Within optB88-vdW, CrSnGe in I4mm is found to have a theoretical band gap of 0.00 eV.
Within HSEsol, YSc2GaN4 in Pmmm (on the lattice of YSc2InN4) is found to have a theoretical band gap of 1.56 eV.